Calculations on the reaction Mo(PhEt)2 → C16H19Mo* + H* (by C-H scission; Mo(PhEt)2 = bis(ethylbenzene)molybdenum) on wurtzite CoO(0001) with 5.7 bridging OH per nm² (a model of cobalt's native oxide) (1.40 nm² cell, gas at 10 Pa) with transition-state theory on r2SCAN+rVV10 (remark: this method missed its lab check on sticking probabilities; a lower path may exist; a spin crossing wasn't calculated; a structure isn't fully relaxed; with estimated vibrations) yield a log10 of the attempt frequency for reaction from the adsorbed state in s⁻¹ at 250 °C of 13.7 and a log10[k(250 °C)/s⁻¹] for the adsorbed precursor state reacting of -3.6.
With transition-state theory on r2SCAN+rVV10, we obtain for tris(dimethylamino)silane adsorbed on a full inhibitor layer of aniline (bound by aniline → C6H6N* + ½ H2; 2.7 per nm²), less one molecule per cell, on clean W(110) (A = 1.48 nm², P = 10 Pa) (remark: not checked against measurements; with estimated vibrations) a log10(equilibrium coverage) of the molecularly adsorbed species at 250 °C, as a fraction of sites and with reactions neglected of -4.5.
With r2SCAN+rVV10, we obtain for HfCl4 adsorbed on a full inhibitor layer of octylphosphonic acid (bound by OctPO3H2 → PC8H18O3* + ½ H2; 5.7 per nm²) on clean Ru(0001) (1.57 nm² periodic slab model) (remark: not checked against measurements; includes a rearrangement of the surface) a non-dissociative adsorption energy (negative if bound) of -0.42 eV.
With transition-state theory on HSE06-D3(BJ)//r2SCAN+rVV10, we obtain for the reaction O-[C3H9Si]* + MoCl5 → O-MoCl4* + [C3H9Si]Cl at a full inhibitor layer of (dimethylamino)trimethylsilane (bound by SiMe3(NMe2) + H* → SiC3H9* + C2H7N; 2.7 per nm²) on amorphous MoO3 with 4.1 OH per nm² (a model of molybdenum's native oxide) (1.46 nm² cell, gas at 10 Pa) (remark: not checked against measurements; an unconfirmed saddle; one patch of a glass that a learned potential made; with estimated vibrations) a log10 of the site-normalized net reaction rate in s⁻¹ at 250 °C, with competing channels neglected of -21.0, a log10 of the site-normalized net reaction rate in s⁻¹ at 400 °C, with competing channels neglected of -16.4 and a log10 of the site-normalized net reaction rate in s⁻¹ at 550 °C, with competing channels neglected of -13.5.
With optB88-vdW//r2SCAN+rVV10, we obtain for the reaction [C4H10O3P]* + Ru(tmm)(CO)3 → [C4H10O3P]Ru(tmm)(CO)2* + CO (Ru(tmm)(CO)3 = tricarbonyl(trimethylenemethane)ruthenium) at a full inhibitor layer of butylphosphonic acid (bound by BuPO3H2 + OH* → PC4H10O3* + H2O; 4.7 per nm²), less one molecule per cell, on a-Ta2O5 with a surface OH coverage of 4.7 per nm² (1.27 nm² periodic slab model) (remark: not checked against measurements; one patch of a glass that a learned potential made; the reference layer relaxed to a lower form; the slab has a lower form) a ΔE_rxn (separated reactants → adsorbed products) of 1.24 eV.
Calculations on bis(cyclopentadienyl)dimethylhafnium adsorbed on a full inhibitor layer of 3-hexyne (bound by hexyne → C6H9* + ½ H2; 2.7 per nm²) on clean Cu(111) (1.48 nm² periodic slab model) with r2SCAN+rVV10 (remark: not checked against measurements) yield a non-dissociative adsorption energy (negative if bound) of -0.58 eV.
With r2SCAN+rVV10, we obtain for a full inhibitor layer of octylphosphonic acid (bound by OctPO3H2 → PC8H18O3* + ½ H2) on clean (100)-oriented TiN surface (in-plane cell area 1.78 nm², areal density of 5.0 molecules/nm²) (remark: its electronic state is in doubt; the layer may not be full) a ⟨d(O–Ti)⟩ for bonds to the surface of 2.05 Å, a mean net Bader charge of the largest adsorbed fragment per molecule of -0.70 e and an inhibitor-induced change in the dipole moment of the cell, relative to the uninhibited surface, positive if its positive end points away from the surface of -0.38 e Å.
Calculations on the reaction O-H* + Hf(NMe2)4 → O-Hf(NMe2)3* + HNMe2 (Hf(NMe2)4 = tetrakis(dimethylamido)hafnium) at a full inhibitor layer of 1-hexyne (bound by BuCCH + OH* → C6H9* + H2O; 5.0 per nm²), less one molecule per cell, on a-HfO2 with a surface OH coverage of 6.7 per nm² (1.19 nm² periodic slab model) with optB88-vdW//r2SCAN+rVV10 (remark: not checked against measurements; a surface atom is drawn up, over an unknown barrier; an unconfirmed saddle; one patch of a glass that a learned potential made) yield an energy of the transition state with respect to the separated reactants of 0.49 eV, an energy barrier with respect to the adsorbed state of 1.63 eV and a transition-state destabilization by the inhibitor (positive if raised), inhibited minus uninhibited surface at their respective best sites of 2.51 eV.